amorphous In-Ga-Zn-O (In:Ga:Zn = 3:1:1), O atom (bonded to 1 In, 1 Ga and 1 Zn; 3.45 Å from the defect) at interstitial H (charge -1; as H on metal; nearest metals Zn at 1.6 Å, In at 2.0 Å, In at 2.7 Å, Ga at 3.1 Å and In at 3.4 Å) | LAK on r2SCAN geometries (remark: such values missed their lab check; a learned potential made the glass; usually not the lowest form at this charge) | ¹⁷O NMR quadrupolar coupling parameter C_Q: 4.91 MHz
amorphous In-Zn-O with In:Zn = 5:1, O atom (bonded to 3 In and 1 Zn; 3.97 Å from the defect) at an O vacancy with one H 3.7 Å away (charge -1; as H on metal; the missing O was bonded to 3 In; the metals nearest to the vacant site are In at 1.9 Å, In at 2.0 Å, In at 2.4 Å, In at 2.7 Å and Zn at 4.0 Å) | r2SCAN (remark: such values missed their lab check; a learned potential made the glass; the structure isn't a minimum in HSE06; it may ionize in a larger cell; metals trap two of the electrons, and in HSE06 such forms are almost never as stable as charge +1; the sign means little, as η is near 1) | ¹⁷O NMR quadrupolar coupling parameter C_Q: -1.72 MHz | EFG tensor asymmetry: 0.94
amorphous In-Zn oxide (In:Zn = 2:1), O atom (bonded to 3 In and 1 Zn; 3.50 Å from the defect) at interstitial H (charge -1; as H on metal; nearest metals Zn at 1.6 Å, Zn at 2.2 Å, Zn at 2.7 Å, In at 2.8 Å and Zn at 3.0 Å) | LAK on r2SCAN geometries (remark: such values missed their lab check; a learned potential made the glass; usually not the lowest form at this charge; includes a lasting rearrangement of the glass; the sign means little, as η is near 1) | ¹⁷O NMR quadrupolar coupling parameter C_Q: 2.37 MHz
amorphous In-Ga oxide (In:Ga = 1:1), O atom (bonded to 2 In and 1 Ga; 3.37 Å from the defect) at an O vacancy holding one H (charge -1; as H on metal; the missing O was bonded to 2 In and 1 Ga; nearest metals Ga at 1.5 Å, In at 1.8 Å, In at 2.3 Å, Ga at 3.0 Å and Ga at 3.3 Å) | LAK on r2SCAN geometries (remark: such values missed their lab check; a learned potential made the glass; it may ionize in a larger cell; metals trap two of the electrons, and in HSE06 such forms are almost never as stable as charge +1; the sign means little, as η is near 1) | ¹⁷O NMR quadrupolar coupling parameter C_Q: -2.89 MHz
amorphous Ga-Zn-O with Ga:Zn = 5:1, O atom (bonded to 3 Ga; 2.80 Å from the defect) at an O vacancy holding two H (charge +2; as one H on metal and a hydroxyl; the missing O was bonded to 3 Ga; nearest metals Ga at 1.8 Å, Ga at 1.8 Å, Ga at 2.5 Å, Ga at 3.3 Å and Ga at 3.4 Å) | LAK on r2SCAN geometries (remark: such values missed their lab check; a learned potential made the glass) | ¹⁷O NMR quadrupolar coupling parameter C_Q: 5.66 MHz
amorphous In-Ga-O with In:Ga = 1:5, O atom (bonded to 3 Ga; 3.81 Å from the defect) at an O vacancy (charge +2; the missing O was bonded to 2 In and 2 Ga; nearest metals Ga at 1.7 Å, Ga at 2.2 Å, In at 2.5 Å, In at 2.9 Å and Ga at 3.1 Å) | HSE06 on r2SCAN geometries (remark: such values missed their lab check; a learned potential made the glass; includes a lasting rearrangement of the glass) | ¹⁷O NMR quadrupolar coupling parameter C_Q: 5.14 MHz
amorphous InGaZnO4 (a-InGaZnO4), O atom (bonded to 1 Ga and 3 Zn; 2.88 Å from the defect) at interstitial H (charge +1; as a hydroxyl; nearest metals Zn at 2.6 Å, In at 2.6 Å, Ga at 2.6 Å, In at 2.7 Å and Zn at 2.8 Å) | LAK on r2SCAN geometries (remark: such values missed their lab check; a learned potential made the glass; includes a lasting rearrangement of the glass) | ¹⁷O NMR quadrupolar coupling parameter C_Q: -2.45 MHz
amorphous In-Ga-Zn-O (In:Ga:Zn = 2:1:3), O atom (bonded to 1 In and 3 Zn; 3.11 Å from the defect) at an O vacancy holding one H (charge +1; as H on metal; the missing O was bonded to 1 In, 1 Ga and 1 Zn; nearest metals Zn at 1.9 Å, In at 2.2 Å, In at 3.0 Å, Zn at 3.1 Å and Zn at 3.1 Å) | HSE06 on r2SCAN geometries (remark: such values missed their lab check; a learned potential made the glass; includes a lasting rearrangement of the glass; the sign means little, as η is near 1) | ¹⁷O NMR quadrupolar coupling parameter C_Q: -1.84 MHz
amorphous Ga-Zn-O with Ga:Zn = 1:1, O atom (bonded to 1 Ga and 2 Zn; 3.72 Å from the defect) at an O vacancy (charge +2; the missing O was bonded to 2 Ga and 1 Zn; nearest metals Zn at 2.1 Å, Ga at 2.1 Å, Ga at 2.5 Å, Ga at 3.1 Å and Ga at 3.7 Å) | LAK on r2SCAN geometries (remark: such values missed their lab check; a learned potential made the glass; includes a lasting rearrangement of the glass) | ¹⁷O NMR quadrupolar coupling parameter C_Q: 4.98 MHz
amorphous In-Ga-Zn-O (In:Ga:Zn = 1:3:6), O atom (bonded to 1 Ga and 2 Zn; 3.61 Å from the defect) at an O vacancy holding one H (charge +1; as H on metal; the missing O was bonded to 2 Ga and 1 Zn; nearest metals Ga at 1.8 Å, Ga at 1.8 Å, Zn at 2.6 Å, Zn at 3.2 Å and Ga at 3.4 Å) | r2SCAN (remark: such values missed their lab check; a learned potential made the glass) | ¹⁷O NMR quadrupolar coupling parameter C_Q: 4.27 MHz | EFG tensor asymmetry: 0.12
amorphous Ga-Zn-O with Ga:Zn = 1:2, O atom (bonded to 1 Ga and 3 Zn; 3.29 Å from the defect) at an O vacancy holding one H (charge -1; as H on metal; the missing O was bonded to 2 Ga and 1 Zn; nearest metals Zn at 1.8 Å, Ga at 1.9 Å, Ga at 2.1 Å, Zn at 2.7 Å and Ga at 3.4 Å) | LAK on r2SCAN geometries (remark: such values missed their lab check; a learned potential made the glass; metals trap two of the electrons, and in HSE06 such forms are almost never as stable as charge +1) | ¹⁷O NMR quadrupolar coupling parameter C_Q: -2.71 MHz
amorphous Ga-Zn oxide (Ga:Zn = 1:5), O atom (bonded to 1 Ga and 3 Zn; 2.84 Å from the defect) at interstitial H (charge -1; as a hydroxyl; nearest metals Zn at 2.3 Å, Zn at 2.4 Å, Zn at 2.5 Å, Ga at 2.5 Å and Zn at 2.7 Å) | r2SCAN (remark: such values missed their lab check; a learned potential made the glass; metals trap two of the electrons, and in HSE06 such forms are almost never as stable as charge +1; includes a lasting rearrangement of the glass) | ¹⁷O NMR quadrupolar coupling parameter C_Q: -2.66 MHz | EFG tensor asymmetry: 0.41